formula	case	functional	isotropic ¹⁷O hyperfine coupling a [MHz]	axial ¹⁷O hyperfine coupling b (A∥ = a + 2b) [MHz]	net spin on the atom (in its Voronoi cell) [electrons]
monoclinic hafnium oxide	Nb–Sr defect pair (NbHf–SrHf), charge -2, spin 1/2, about C1 symmetry, nucleus: O with 1 Hf at 1.98 Å, 1 Nb at 1.99 Å and 1 Sr at 2.43 Å, 1.99 Å from the atom with the most spin	PBEsol on HSE06 geometries	4.97	-4.65	0.046